r²SCANh gives NaAgIn2Se4 (Ama2) (remark: doubtful: it includes the strain energy of another functional's geometry) a ΔE relative to the I-4 configuration of 73.44 meV per atom.
r²SCAN predicts that tetragonal Hf4 In1 Ni4 Sb2 Tl1 (I-4) (lattice parameters set to Hf4Pt4TlInSb2 values) has a calculated lowest direct band-gap energy E_dir of 0.345 eV.